DFT results

Formula & Space group & System & measured & Method & Result \\
\hline
magnesium cadmium selenide (MgCdSe$_2$) & P6$_3$mc, No. 186 & - & - & PBE & ρ 4.319 g/cc; average nearest-neighbor distance 2.620 angstrom; lattice constant a 4.322 angstrom; lattice constant c 14.01 angstrom; avg. NN distance at the Cd site (4 neighbors) 2.674 angstrom \\
CSi$_3$O$_8$ & P3m1, No. 156 & - & - & PBEsol & ρ 2.041 g/cc; average nearest-neighbor distance 1.502 angstrom; lattice constant a 5.046 angstrom; lattice constant c 8.275 angstrom; avg. NN distance at the C site (4 neighbors) 1.392 angstrom \\
silica (SiO$_2$) & P3$_1$21, No. 152 & external pressure of 9 GPa & SiO2 (β-quartz (low-temperature, trigonal), P3121) at ambient pressure: density = 2.65 g/cm³ (298 K) & PBE & ρ 2.971 g/cc; average nearest-neighbor distance 1.616 angstrom; d$_{min}$(Si–any atom) 1.616 angstrom \\
Mg4GeSnO8 & P2/m & - & - & PBEsol & ρ 4.729 g/cc; average nearest-neighbor distance 1.983 angstrom; lattice constant a 5.125 angstrom; lattice constant b 2.995 angstrom; lattice constant c 9.530 angstrom; β (conventional cell) 91.09 deg \\